DFT results

Ge₀.₈₇₅Sn₀.₁₂₅/GaP₀.₆₂₅Sb₀.₃₇₅ heterojunction, coherently strained to (110)-oriented Ge by HSE06+SOC (remark: the hole barrier from the first layer into the second missed its lab check) => computed Eg(GaP₀.₆₂₅Sb₀.₃₇₅) 1.361 eV
In0.6875Al0.3125P/InP0.6875Sb0.3125 on InAs0.125P0.875(001) by HSE06+SOC (remark: the electron barrier from the first layer into the second and hole barrier from the first layer into the second missed their lab checks) => computed Eg(InP₀.₆₈₇₅Sb₀.₃₁₂₅) 0.657 eV
GaN/In₀.₃₁₂₅Al₀.₆₈₇₅N heterojunction, coherently strained to (0001)-oriented GaN by HSE06+SOC (remark: the electron barrier from the first layer into the second missed its lab check) => computed Eg(In₀.₃₁₂₅Al₀.₆₈₇₅N) 3.204 eV
In₀.₃₁₂₅Al₀.₆₈₇₅As₀.₂₅Sb₀.₇₅/InAs₀.₄₃₇₅P₀.₂₅Sb₀.₃₁₂₅ heterojunction, coherently strained to (001)-oriented GaSb by HSE06+SOC (remark: the electron barrier from the first layer into the second and hole barrier from the first layer into the second missed their lab checks) => computed Eg(InAs₀.₄₃₇₅P₀.₂₅Sb₀.₃₁₂₅) 0.230 eV
Al₀.₅₆₂₅Ga₀.₄₃₇₅N/In₀.₁₈₇₅Al₀.₈₁₂₅N heterojunction, coherently strained to (10−10)-oriented GaN by HSE06+SOC (remark: the electron barrier from the first layer into the second missed its lab check) => computed Eg(In₀.₁₈₇₅Al₀.₈₁₂₅N) 3.803 eV